DFT results

According to r²SCAN, N on P's site next to a vacancy of P in zinc-blende InP in F-43m (charge +1, C1 symmetry, local vibrational mode: the 3rd highest of 3) (remark: the structure may be metastable in r2SCAN) has a Δω$_{harm}$ (¹⁴N → ¹⁵N at the defect N) of -12.3 cm⁻¹.

According to r²SCAN, a Mg–O defect pair (MgGa–OAs) in zinc-blende gallium monoarsenide (charge 0, Cs symmetry, local vibrational mode: the highest of 4, shared by the defect's Mg and O) has a harmonic ¹⁶O → ¹⁸O isotope shift for the defect O atom of -21.0 cm⁻¹ and a Δω$_{harm}$ (²⁴Mg → ²⁶Mg at the defect Mg) of -3.5 cm⁻¹.

According to r²SCAN, a F–Si defect pair (FO–SiY) in cubic yttrium(III) oxide in Ia-3 (charge +2, C1 symmetry, local vibrational mode: the 4th highest of 4) (remark: its lab check passed, but had no case like this) has a Δω$_{harm}$ (²⁸Si→³⁰Si at defect Si) of -3.2 cm⁻¹.

According to r²SCAN, a Si–Zn defect pair (SiIn–ZnGa) in CuAu-I ordered GaInAs$_2$ (In and Ga in alternate (001) planes (the real alloy is mostly random), charge 0, C1 symmetry, local vibrational mode: the highest of 3) has a Δω$_{harm}$ (²⁸Si→³⁰Si at defect Si) of -10.2 cm⁻¹.

According to r²SCAN, a N–N defect pair (N$_{\mathrm{i}}$–N$_{\mathrm{i}}$) in wurtzite aluminium nitride (charge +2, Cs symmetry, local vibrational mode: the 3rd highest of 4, mainly a stretch of N-N) has a harmonic isotopic shift on replacing both ¹⁴N atoms of the defect with ¹⁵N of -20.5 cm⁻¹ and a change in harmonic vibrational wavenumber when one ¹⁴N lying 1.37 Å from the defect's nitrogen is replaced by ¹⁵N of -14.6 cm⁻¹.

According to r²SCAN, a Si-on-C antisite defect neighboring Si-site vanadium in 4H-carborundum (4H polytype, charge +3, Cs symmetry, local vibrational mode: the 3rd highest of 4, mostly of atoms other than the defect's Si, in a phonon gap) (remark: its lab check passed, but had no case like this) has a Δω$_{harm}$ (²⁸Si→³⁰Si at defect Si) of -0.7 cm⁻¹ and an isotopic shift Δω in the harmonic approximation (¹³C relative to ¹²C at a site 1.92 Å from the Si of the defect) of -8.7 cm⁻¹.

At the r²SCAN level, a Si–Zn defect pair (SiIn–ZnIn) in cubic indium sesquioxide (charge 0, C1 symmetry, local vibrational mode: the highest of 4 found about its light atoms, mainly a stretch of O-Si) (remark: its lab check passed, but had no case like this; the structure may be metastable in r2SCAN) shows a Δω$_{harm}$ (²⁸Si→³⁰Si at defect Si) of -12.5 cm⁻¹ and a harmonic isotopic shift on replacing ¹⁶O with ¹⁸O at a site 1.66 Å from the defect's Si of -16.4 cm⁻¹.

At the r²SCAN level, a N–N defect pair (NO–NO) in B4 zinc monoxide (charge -1, Cs symmetry, local vibrational mode: the highest of 3, shared by the defect's N and N) (remark: its lab check passed, but had no case like this; may lie within the host's longitudinal optical band) shows a harmonic isotopic shift on replacing both ¹⁴N atoms of the defect with ¹⁵N of -15.8 cm⁻¹.